First-principles data

wolframite-type scandium tantalate by HSE03 => computed smallest direct gap 5.572 eV
Sc$_{2}$TiPt$_{9}$ (space group No. 123) by r²SCAN => lattice constant a 3.960 Å, lattice constant c 11.86 Å
Ti5S4 (space group I4/m) by MS1 => density of states within about 0.2 eV of the Fermi level 0.760 states/eV per atom
TaV$_{3}$Pt$_{12}$ (space group No. 42) by r²SCAN => volume 14.9 Å³ per atom
Sr$_{2}$CuGaO$_{3}$S (space group No. 129), (100) surface, 3.8 Å slab by r²SCAN => work function 3.37 eV
LaGa4Al (space group Cmcm), (110) surface, 4.3 Å film by HSE (remark: doubtful: it includes the strain energy of another functional's geometry) => surface energy 0.77 J/m²
Pd$_{2}$AgSe$_{4}$ (space group No. 227), neutral antisite silver on the palladium sublattice (Ag$_{\mathrm{Pd}}$), 56-atom simulation cell by SCAN+rVV10 => density of states within about 0.4 eV of the Fermi level 0.476 states/eV per atom
HfTaC$_{2}$ (space group No. 129) by SG4 (remark: doubtful: it includes the strain energy of another functional's geometry) => energy of formation -0.86 eV per atom
Sc$_{3}$AlN$_{2}$ (space group No. 194), nitrogen-site carbon (C$_{\mathrm{N}}$), on 1 of 16 sublattice sites by MACE-MPA-0 (machine-learned potential) => substitution energy 2.58 eV
Sc4FeGa, (010) film, about 12 Å thick (on the ordered crystal's own axes) by GGA-PBEsol => lattice constant a 5.512 Å, lattice constant b 8.165 Å, mean distance to the nearest neighbour 2.602 Å, height between the outermost atoms 9.550 Å
Sr$_{2}$LaRh (space group No. 160), (11$\bar{2}$0) surface, 10.4 Å slab by HSE03 => density of states within about 0.2 eV of the Fermi level 0.747 states/eV per atom
Mg2IrZn2 (space group C2/c), In substituting for Zn, 1 in 12 by r²SCAN => substitution energy 0.28 eV
1T-VSe2 (space group P-3m1), Bi substituting for Se, 1 in 18 by r²SCAN+D3(BJ) => lattice constant a 3.434 Å, mean distance from the doped site to its 3 nearest neighbours 2.952 Å
Ca$_{2}$Mg$_{10}$AlIn$_{2}$Ga (space group No. 5) by DFT-LDA (remark: doubtful: it includes the strain energy of another functional's geometry) => energy of mixing from CaMg5InGa and CaMg5AlIn in the C2/c structure 0.534 meV/atom
Ni3AgAl4 (space group P4/mmm), (110) surface, 10.2 Å film by r²SCAN+rVV10 => work function 4.75 eV
YAg$_{2}$Al (space group No. 225), silver-site zinc (Zn$_{\mathrm{Ag}}$), on 1 of 32 sublattice sites by r²SCAN => lattice constant a 6.796 Å, mean distance from the doped site to its 8 nearest neighbours 2.894 Å, change in volume per atom -0.298 %
MgScAu$_{4}$Al$_{2}$ (space group No. 166), neutral antisite aluminum on the gold sublattice (Al$_{\mathrm{Au}}$) (next to 4 Al, 6 Au, 3 Mg and 1 Sc), 32-atom simulation cell by mTASK => density of states within about 0.4 eV of the Fermi level 0.318 states/eV per atom
In$_{2}$GaPSb$_{2}$ (space group No. 156), (11$\bar{2}$0) surface, 8.7 Å slab by r²SCAN => ionization potential 4.93 eV
Mn3P (space group Cmcm), (001) surface, 5.2 Å film by PBEsol+DMFT (remark: not the ground state) => largest lasting moment of a d shell in the paramagnet 3.838 μB, largest instantaneous moment of a d shell 3.927 μB
Zr$_{5}$S$_{2}$ (space group No. 15) by BEEF-vdW => density of states within about 0.4 eV of the Fermi level 0.728 states/eV per atom
Hf$_{2}$TaRu (space group No. 123), hafnium-site scandium (Sc$_{\mathrm{Hf}}$), on 1 of 16 sublattice sites by r²SCAN+SOC (remark: doubtful: it includes the strain energy of another functional's geometry) => substitution energy 0.29 eV
Mo2Co2Ni3Si8 (space group R3m), Ge substituting for Si (site 6 of 8), 1 in 24 by vdW-DF3-opt2 (remark: doubtful: it includes the strain energy of another functional's geometry) => substitution energy 0.27 eV
Hg$_{4}$SiSe$_{6}$ (space group No. 9), silicon-site bismuth (Bi$_{\mathrm{Si}}$), on 1 of 4 sublattice sites by GGA-PBEsol => computed gap between filled and empty levels 0.000 eV
MgAg$_{3}$Zn$_{3}$, (0001)-cut slab, ~9 Å thick, indexed on the ordered crystal's axes, outermost Ag replaced by Cu by HSE => computed band gap 0.00 eV